crystal	space group	case	functional	density of electronic states g(E) within roughly 0.4 eV on either side of the Fermi level [states/eV per atom]
V$_{2}$CN	P4/mmm	-	rSCAN	0.639
Hf$_{2}$ZrC$_{3}$	P2/m	-	r²SCAN	0.124
theta-Al2Cu	I4/mcm	neutral N interstitial, 24-atom cell	vdW-DF-C09	0.309
Ge$_{3}$C	P2/m	neutral native C interstitial, supercell size: 32 atoms	GGA-PBE	0.233